{"compound": "FeLa₄Mn₃Si₄", "space_group": "I4̄2m", "method": "GGA-PBEsol", "formation energy [eV atom⁻¹]": -0.53}
{"compound": "AsBi₂Ga₃", "space_group": "Cm", "system": "neutral antisite gallium on the arsenic sublattice, supercell of 30 atoms", "method": "GGA-PBEsol", "DOS near EF (about ±0.4 eV) [states/eV per atom]": 0.199}
{"compound": "ordered InP₀.₆As₀.₄", "space_group": "Cm", "system": "neutral arsenic vacancy defect (site 2 of 2), supercell of 30 atoms", "method": "GGA-PBEsol", "mean outward displacement of first-shell atoms from the defect site [angstrom]": -0.308, "max. displacement of host atoms [angstrom]": 0.437}
{"compound": "Au₂CuSc₃Si₃", "space_group": "Amm2", "method": "vdW-DF2", "DOS near EF (about ±0.4 eV) [states/eV per atom]": 0.289, "enthalpy of mixing ΔH_mix from the P31m end members ScCuSi and ScAuSi [meV/atom]": -2.919}
{"compound": "NbSi₄Y", "space_group": "C2", "system": "scandium-on-niobium substitution, substituted fraction x = 1/5", "method": "GGA-PBEsol", "remark": "doubtful: the average over energy may be far from the value at the Fermi level itself, and can even change the other way", "DOS near EF (about ±0.4 eV) [states/eV per atom]": 0.261}
{"compound": "B2 AlSc", "system": "titanium-on-scandium substitution, substituted fraction x = 1/16", "method": "GGA-PBEsol", "DOS near EF (about ±0.4 eV) [states/eV per atom]": 0.546}
{"compound": "CuAlTe2", "space_group": "R-3m", "system": "neutral H interstitial, 28-atom cell", "method": "GGA-PBEsol", "DOS near EF (about ±0.4 eV) [states/eV per atom]": 0.359}
{"compound": "VSnS4", "space_group": "P2/m", "method": "PBE+D3(BJ)", "net magnetic moment μ [μB/atom]": 0.12}
{"compound": "Al₄RhRu₃", "space_group": "Im3̄m", "method": "GGA-PBEsol", "DOS near EF (about ±0.4 eV) [states/eV per atom]": 0.660, "polycrystalline shear modulus in the Voigt-Reuss-Hill approximation [GPa]": 114.5, "polycrystalline Young's modulus (Hill) [GPa]": 292.2, "maximum phonon frequency at Γ (simulation cell) [cm⁻¹]": 363.1, "enthalpy of mixing ΔH_mix from the Pm3̄m end members RhAl and RuAl [meV/atom]": -15.69, "Poisson's ratio (Voigt–Reuss–Hill average)": 0.277}
{"compound": "ordered Si₀.₈₇₅Ge₀.₁₂₅", "space_group": "P4̄3m", "method": "GFN1-xTB (tight binding)", "bulk modulus B [GPa]": 82}
{"compound": "ordered Na₀.₇₅Li₀.₂₅S", "space_group": "P6̄m2", "system": "(112̄0) facet, 10.8 Å thick film", "method": "GGA-PBEsol", "surface energy [J/m²]": 0.37}
{"compound": "bcc chromium metal", "system": "(0 0 1) facet, 12.7 Å thick film", "method": "GGA-PBEsol", "remark": "doubtful", "workfunction [eV]": 3.78, "lab value": "Cr (Im-3m): work function = 4.51 eV (mean of several measurements)"}
{"compound": "NbS₄W", "space_group": "P6̄m2", "system": "bismuth-on-sulfur substitution (next to 3 Nb), substituted fraction x = 1/16", "method": "PBE+D3(BJ)", "lattice parameter a [angstrom]": 3.188, "cell parameter along the c axis [angstrom]": 12.61, "mean distance between the dopant and its 3 nearest neighbours [angstrom]": 3.029, "atomic volume change ΔΩ/Ω0 [%]": 2.873}
{"compound": "TaP2", "space_group": "C2/m", "system": "(100) surface, 15.4 Å film", "method": "GGA-PBEsol", "surface energy [J/m²]": 2.65}
{"compound": "Co₃CuNi", "space_group": "Imm2", "system": "(0 1 0) facet, 3.5 Å thick film", "method": "EAM (force field)", "surface energy [J/m²]": 1.97}
{"compound": "BiCl₂F₂Na", "space_group": "P4mm", "system": "selenium-on-chlorine substitution (next to 4 Bi, 4 Cl, 4 F and 1 Na), substituted fraction x = 1/8", "method": "GGA-PBE", "total magnetization of the cell [μB]": 1, "largest local spin magnetic moment μ_spin [μB]": 0.319}